DFT results

cesium cobalt fluoride CsCoF$_{3}$ in C2/m, No. 12
functional: r2SCAN+U
single-axis rms displacement u$_{rms}$ (Cs, 298 K): 0.121 Å
single-axis rms displacement u$_{rms}$ (Co, 298 K): 0.093 Å
single-axis rms displacement u$_{rms}$ (F, 298 K): 0.120 Å

Na$_{3}$BeAlSi$_{2}$O$_{8}$ in P2$_{1}$2$_{1}$2, No. 18
functional: r²SCAN
rms vibrational amplitude of Na in the a direction at 298 K: 0.113 Å
u$_{rms}$(Na) along b at 298 K: 0.112 Å
u$_{rms}$ of Na along c at 298 K: 0.110 Å
rms vibrational amplitude of Be in the a direction at 298 K: 0.082 Å
u$_{rms}$(Be) along b at 298 K: 0.079 Å
u$_{rms}$ of Be along c at 298 K: 0.076 Å

sodium copper fluoride Na$_{2}$CuF$_{4}$ in P2$_{1}$/c, No. 14
functional: r²SCAN
phonon free energy F$_{ph}$(50 K): 45 meV per atom
phonon free energy F$_{ph}$(100 K): 43 meV per atom
phonon free energy F$_{ph}$(200 K): 31 meV per atom
phonon free energy F$_{ph}$(298 K): 9 meV per atom
phonon free energy F$_{ph}$(600 K): -99 meV per atom
phonon free energy F$_{ph}$(1000 K): -300 meV per atom

wurtz-stannite Cu$_{2}$FeSiS$_{4}$
functional: r²SCAN
rms vibrational amplitude of Cu in the a direction at 298 K: 0.120 Å
u$_{rms}$(Cu) along b at 298 K: 0.119 Å
u$_{rms}$ of Cu along c at 298 K: 0.111 Å
rms vibrational amplitude of Fe in the a direction at 298 K: 0.099 Å
u$_{rms}$(Fe) along b at 298 K: 0.108 Å
u$_{rms}$ of Fe along c at 298 K: 0.102 Å

KNa$_{2}$YSi$_{6}$O$_{15}$ in Imma, No. 74
functional: r²SCAN
potassium phonon band centre: 98 cm^-1
sodium phonon band centre: 195 cm^-1
yttrium phonon band centre: 197 cm^-1
silicon phonon band centre: 596 cm^-1
oxygen phonon band centre: 513 cm^-1

ErHCl in R$\bar{3}$m, No. 166, p-type carriers
functional: r2SCAN + SOC
remark: The undoped crystal's own electrons and holes change the coefficient by 10 μV/K or more up to 10²⁰ per cm³ at 300 K, up to 10²⁰ at 600 K and up to 10²¹ at 900 K, and the second set's often at heavier doping and lower temperature too. Those values, of which some even have their sign reversed, hang on the overlap, and on giving electrons and holes the same relaxation time. r2SCAN can close a real gap. In the DFT code and without spin-orbit coupling, HSE06 gives these bands no gap
thermopower at 900 K for a doping level of 1e+18 cm⁻³: -36 uV/K
thermopower at 900 K for a doping level of 1e+19 cm⁻³: -36 uV/K
thermopower at 900 K for a doping level of 1e+20 cm⁻³: -33 uV/K
thermopower at 900 K for a doping level of 1e+21 cm⁻³: 11 uV/K

Cu2MgSiSeS3 in Cm, at 600 K
functional: r²SCAN
phonon frequency below which 50% of the heat is carried for a grain size of 100 nm: 45 cm^-1
phonon frequency below which 90% of the heat is carried for a grain size of 100 nm: 133 cm^-1

yttrium nickel aluminum sulfide Y$_{3}$NiAlS$_{7}$ in P6$_{3}$, No. 173
functional: r²SCAN
phonon free energy F$_{ph}$(50 K): 40 meV per atom
phonon free energy F$_{ph}$(100 K): 37 meV per atom
phonon free energy F$_{ph}$(200 K): 23 meV per atom
phonon free energy F$_{ph}$(298 K): -2 meV per atom
phonon free energy F$_{ph}$(600 K): -119 meV per atom
phonon free energy F$_{ph}$(1000 K): -332 meV per atom

zinc selenide ZnSe in R3m, No. 160, temperature: 300 K
functional: r²SCAN
κ$_{L}$ ∥ a (within one 100 nm grain): 7.5 W m⁻¹ K⁻¹
κ$_{L}$ ∥ b (within one 100 nm grain): 7.5 W m⁻¹ K⁻¹
lattice thermal conductivity along the c axis within a single 100 nm grain: 6.3 W m⁻¹ K⁻¹

strontium aluminum antimonide Sr$_{3}$AlSb$_{3}$ in Cmce, No. 64, temperature: 300 K
functional: r2SCAN+rVV10
median mean free path of heat carriers: 31 nm
thermal-conductivity-weighted median phonon group velocity: 1.9 km/s
median heat-carrier lifetime: 14 ps

stannite CuZn2GaSe4 in I-42m, at 600 K
functional: r²SCAN
wavenumber below which vibrational modes carry 50% of the heat current: 37 cm^-1
wavenumber below which vibrational modes carry 90% of the heat current: 83 cm^-1

double perovskite Sr$_{2}$DySbO$_{6}$
functional: HSE06
clamped-ion dielectric permittivity ε(∞): 3.58
real part of the refractive index: 1.89
linear birefringence: 0.008
optical reflectivity at photon energies below E$_{g}$: 0.095
electronic contribution to the polarizability: 15.5 Å³ per formula unit